| Crystal | Symmetry | System | Method | Remark | Result |
|---|---|---|---|---|---|
| fcc nickel | - | substitutional Pb dopant (Pb<sub>Ni</sub>), site fraction 1/27 | PBEsol | - | density of states within about 0.4 eV of the Fermi energy 1.516 states/eV per atom; spin polarization around the Fermi energy -59.54 %; largest atomic spin magnetic moment 0.667 μ_B |
| Al1 Mg7 | I4/mmm | neutral Mg monovacancy (V<sub>Mg</sub>) (next to 12 Mg), supercell size: 40 atoms | HSE06 | - | density of states within about 0.4 eV of the Fermi energy 0.395 states/eV per atom |
| Au8 Ca1 Pt4 | C2/m | neutral Au self-interstitial (Au<sub>i</sub>), supercell size: 26 atoms | MGGAC | - | density of states within about 0.4 eV of the Fermi energy 0.372 states/eV per atom |
| Y2Pd3CuGa4 | P-4m2 | neutral Y-on-Pd antisite (4-fold site), 30-atom cell | BEEF-vdW | - | density of states within about 0.4 eV of the Fermi energy 0.547 states/eV per atom |
| In3AlP4 | R-3m | neutral P vacancy (next to 3 Al and 3 In), 32-atom cell | PBEsol | - | density of states within about 0.4 eV of the Fermi energy 0.352 states/eV per atom |
| Cu3 In1 O2 | Pccm | neutral O monovacancy (V<sub>O</sub>), supercell size: 24 atoms | SOGGA11 | - | density of states within about 0.4 eV of the Fermi energy 0.240 states/eV per atom |
| CoPtNi2 | I-4m2 | neutral Co vacancy, 32-atom cell | r²SCAN+rVV10 | doubtful: the cells may be in different spin or electronic states, so their differences needn't come from the stated change | density of states within about 0.4 eV of the Fermi energy 0.891 states/eV per atom; spin polarization around the Fermi energy -68.72 %; total spin moment m<sub>s</sub> of the cell 30.44 μ_B; largest atomic spin magnetic moment 2.164 μ_B |
| Ag2FeSiS4 | Pc | - | r2SCAN | - | density of states within about 0.4 eV of the Fermi energy 0.098 states/eV per atom; spin polarization around the Fermi energy -98.40 %; largest atomic spin magnetic moment 3.316 μ_B |
| Sn2Si6C7Ge | Cm | As substituting for C (site 2 of 7), 1 in 14 | MS-PBEl | - | density of states within about 0.4 eV of the Fermi energy 0.108 states/eV per atom |
| Au2 Nb3 | I4/mmm | Pt-on-Au substitution (Pt<sub>Au</sub>), site fraction 1/10 | r²SCAN-L | - | density of states within about 0.4 eV of the Fermi energy 0.692 states/eV per atom |
| WRh3 | P63/mmc | Ga substituting for W, 8.33% Ga | HSE06 | - | density of states within about 0.4 eV of the Fermi energy 0.514 states/eV per atom |
| CsCl-type RhIn | Pm-3m | Ta substituting for Rh, 12.5% Ta | r2SCAN | - | density of states within about 0.4 eV of the Fermi energy 0.595 states/eV per atom |
| Au5 Pd5 Sr2 | Pmmm | - | WC | - | density of states within about 0.4 eV of the Fermi energy 0.468 states/eV per atom |
| Al4 Ge2 Y3 | P31m | As-on-Ge substitution (As<sub>Ge</sub>), site fraction 1/6 | PBEsol | - | density of states within about 0.4 eV of the Fermi energy 0.409 states/eV per atom |
| La3 Pt2 Si4 | C2/m | - | HISS | - | density of states within about 0.4 eV of the Fermi energy 0.419 states/eV per atom |
| ordered In<sub>0.25</sub>Ga<sub>0.75</sub>As<sub>0.25</sub>Sb<sub>0.75</sub> | R3m | neutral Ga antisite on the In site (Ga<sub>In</sub>), supercell size: 32 atoms | HISS | - | density of states within about 0.4 eV of the Fermi energy 0.033 states/eV per atom |
| As2 Ba1 Cr1 Cu1 | I-4m2 | - | r²SCAN+rVV10 | - | density of states within about 0.4 eV of the Fermi energy 0.383 states/eV per atom; spin polarization around the Fermi energy 95.13 %; largest atomic spin magnetic moment 3.213 μ_B |
| In1 Pd2 Rh1 Sc4 | R-3m | - | r2SCAN | - | density of states within about 0.4 eV of the Fermi energy 0.583 states/eV per atom |
| C2 Mg1 Zr3 | P6<sub>3</sub>/mmc | - | r2SCAN | - | density of states within about 0.4 eV of the Fermi energy 0.515 states/eV per atom |
| Co5 Ni1 Pd2 | R3m | Cu-on-Co substitution (Cu<sub>Co</sub>) (site 4 of 5), doped with 20% copper | r2SCAN | - | density of states within about 0.4 eV of the Fermi energy 0.882 states/eV per atom; spin polarization around the Fermi energy -66.60 %; total spin moment m<sub>s</sub> of the cell 8.873 μ_B; largest atomic spin magnetic moment 2.057 μ_B |
| ordered Hf<sub>0.25</sub>Zr<sub>0.75</sub>Se<sub>1.5</sub>Te<sub>0.5</sub> | P3m1 | - | SCAN+rVV10 | - | density of states within about 0.4 eV of the Fermi energy 0.173 states/eV per atom |
| B2 Ni3 Pd1 | Fmm2 | - | MS-B86bl | - | density of states within about 0.4 eV of the Fermi energy 0.590 states/eV per atom |
| Ir1 Ni7 Pt4 | P-3m1 | Co-on-Ni substitution (Co<sub>Ni</sub>) (site 1 of 4), doped with 14.3% cobalt | TM | - | density of states within about 0.4 eV of the Fermi energy 1.204 states/eV per atom; spin polarization around the Fermi energy -48.87 %; total spin moment m<sub>s</sub> of the cell 7.131 μ_B; largest atomic spin magnetic moment 1.910 μ_B |
| Ge1 Hf1 Ti1 | P31m | - | r²SCAN+SOC | - | density of states within about 0.4 eV of the Fermi energy 0.575 states/eV per atom |
| Mo3Ir | Pm-3n | Zn substituting for Mo, 1 in 24 | PBEsol | - | density of states within about 0.4 eV of the Fermi energy 0.986 states/eV per atom |
| Ba1 Cu2 Rh1 | R3m | neutral Ba monovacancy (V<sub>Ba</sub>), supercell size: 32 atoms | r²SCAN+SOC | doubtful: the average over energy may be far from the value at the Fermi level itself, and can even change the other way | density of states within about 0.4 eV of the Fermi energy 0.518 states/eV per atom |
| Mg1 Mo1 Pd6 | P4/mmm | Li-on-Pd substitution (Li<sub>Pd</sub>) (next to 4 Mo and 8 Pd), site fraction 1/24 | r2SCAN | - | density of states within about 0.4 eV of the Fermi energy 0.541 states/eV per atom |
| Mg1 O4 Rh1 Zn1 | Imma | Al-on-Zn substitution (Al<sub>Zn</sub>), site fraction 1/4 | r2SCAN | - | density of states within about 0.4 eV of the Fermi energy 0.363 states/eV per atom; spin polarization around the Fermi energy -58.44 %; total spin moment m<sub>s</sub> of the cell 2.989 μ_B; largest atomic spin magnetic moment 0.420 μ_B |
| Ag5 Pd4 | C2/m | In-on-Pd substitution (In<sub>Pd</sub>) (next to 8 Ag and 4 Pd), site fraction 1/16 | HSE06 | - | density of states within about 0.4 eV of the Fermi energy 0.228 states/eV per atom |
| Ba1 Bi2 Pd4 | P4<sub>2</sub>/mnm | Cd-on-Bi substitution (Cd<sub>Bi</sub>), site fraction 1/8 | HSE12s | - | density of states within about 0.4 eV of the Fermi energy 0.425 states/eV per atom |
| Ir1 La1 Zn1 | Pnma | - | HSE06 | - | density of states within about 0.4 eV of the Fermi energy 0.410 states/eV per atom |
| Ba1 Pd1 Sr3 | Pm-3m | - | HSE06 | - | density of states within about 0.4 eV of the Fermi energy 0.704 states/eV per atom; shear modulus (VRH average) 10.28 GPa; modulus of elasticity (Hill average) 25.86 GPa; C<sub>11</sub> 32.65 GPa; C<sub>12</sub> 10.36 GPa; C<sub>44</sub> 9.74 GPa |